Computed values

RhTe(10-10)/rhombohedral BaTiO3(11-20) junction, coincidence cell 2 by r2SCAN+rVV10 → shortest interatomic distance across the interface 2.86 Å, interfacial dipole shift 0.147 eV
Sc3In on amorphous Al2O3 by r2SCAN (remark: a learned potential made the glass; this method failed a lab check: effective work function on HfO₂) → Φ_m,eff 3.46 eV
Im-3m Na(100) on C2/m Lu2Si2O7(110) by r2SCAN+rVV10 with HSE06 band edges (remark: this method failed a lab check: a barrier's change between two metals on one substrate) → Φ_Bn 1.12 eV, Φ_Bp 5.61 eV
YPtSb(110)/CuGaSe2(110) junction by r2SCAN+rVV10 → work of separation (WoS) 1.15 J/m2, shortest interatomic distance across the interface 2.40 Å, interfacial dipole shift -1.04 eV
R-3m CaGa2As2(10-14) on P4mm BaTiO3(100) by r2SCAN+rVV10 with HSE06 band edges → VBM of the film relative to the substrate 3.98 eV, CBM of the film relative to the substrate 1.10 eV
InGaSb2(100) [zincblende (110)]/SiC(110) [F-43m] junction by r2SCAN+rVV10 → work of separation (WoS) 1.75 J/m2, shortest interatomic distance across the interface 2.04 Å, interfacial dipole shift -0.709 eV
Ta2AlC(0001)/MnTe(10-12) junction, coincidence cell 2 by r2SCAN+rVV10 → shortest interatomic distance across the interface 2.74 Å, interfacial dipole shift 1.26 eV
cubic C(111)/CuInS2(101) junction by r2SCAN+rVV10 → shortest interatomic distance across the interface 1.83 Å